RbPSe3 [P3_121, trigonal] by HSE06 with spin-orbit coupling => linear-in-k spin-splitting parameter of the conduction band edge from HSE06 0.18 eV Å, HSE06-calculated overall uniaxial share of spin polarisation at the conduction band edge 100 %, direct–fundamental bandgap difference ΔE_g in HSE06 with SOC 0.01 eV, overall proportion of VBM spin polarization along one axis from HSE06 100 %, valley splitting energy at the top of the valence band with the HSE06 hybrid functional 0.000 meV, relative weight of the Rashba component in the HSE06 conduction-band-edge spin texture 0.00 %